DFT-HSE06 predicts that a neutral Ge vacancy (V_Ge) in a sheet of GeS (germanium(II) sulfide) (32-atom supercell) has a calculated widest gap near the Fermi level of 1.824 eV and a calculated gap between filled and empty levels of 1.824 eV.